Computed values

At the CCSD(T) embedded in RPA+ level, Ag migration by the interstitial mechanism in MgO (rock-salt, charge +1) (remark: this method missed its lab check) shows an energy barrier for migration in three dimensions of 0.11 eV.